| Compound | Space group | System | Theory | Remark | Result | expt. |
|---|---|---|---|---|---|---|
| InGa2N3 | P3m1 | - | SCAN | - | hole effective mass (harmonic mean over directions) 0.279 mₑ | - |
| ScInGa2O6 | P-3m1 | - | SevenNet-l3i5 (machine-learned potential) | - | volume per atom 11.6 Å³ per atom | - |
| Ti3HfSi4 | Pm | +3% uniaxial strain along [010] | GGA-PBE | - | volume per atom 15.7 Å³ per atom | - |
| La5Si3 | I4/mcm | +3.6% shear strain between [100] and [001] | PET-MAD-S 1.6 (machine-learned potential) | - | energy relative to the unstrained structure 3.160 meV atom⁻¹; shear stress τ 1.010 GPa | - |
| Ga4P2AsSb | Cm | - | GGA-PBEsol | doubtful: the gap is so narrow that the bands may be inverted | hole effective mass (harmonic mean over directions) 0.097 mₑ | - |
| Pd2LiSb | Fm-3m | - | GGA-PBE | - | formation energy -0.61 eV atom⁻¹ | - |
| alpha-Ga2O3 | R-3c | -2% uniaxial strain along [0001] | GGA-PBEsol | - | mean transverse strain ε_trans 0.481 % | - |
| PbCl2 | - | sheet, +0.5% uniaxial strain along a shortest lattice vector | HSE | - | electron affinity χ 3.89 eV | - |
| rutile ZnF2 | P42/mnm | - | LDA | - | theoretical minimum direct energy gap 3.263 eV | band gap 7.0 eV |
| Cd7S6Se | R3m | - | SevenNet-l3i5 (machine-learned potential) | - | formation energy -0.64 eV atom⁻¹ | - |
| Pb2BiLiO6 | P4/mmm | - | GGA-PBE | - | volume per atom 15.3 Å³ per atom | - |
| SiGe | I-4m2 | - | MACE-MPA-0 (machine-learned potential) | - | volume per atom 17.3 Å³ per atom | - |